Calculated properties

Si(OSiH3)2Cl–OSiH3 + H2O (aqueous Si–O cleavage assisted by H3PO4, SiO2 cluster model), 3 further explicit waters, etchant at 1 mol/L, associative path by ωB97M-V/C-PCM//B3LYP-D4 (remark: this method missed its lab check; a structure keeps a stray imaginary mode) => relative Gibbs energy of intermediate 1 (adduct, 25 °C, separated reactants = 0) 45.7 kJ/mol
wet chemical oxidation of the Si-Si bond of SiH2(OH)-Si(SiH3)3 (Si cluster model) with aqueous H2O2, 3 further explicit waters, etchant at 1 mol/L, multistep oxidation by LC-ωPBE-D3(BJ)/SMD//B3LYP-D4 (remark: this method missed its lab check; a structure keeps a stray imaginary mode) => relative Gibbs energy of intermediate 1 (adduct, 25 °C, separated reactants = 0) 74.5 kJ/mol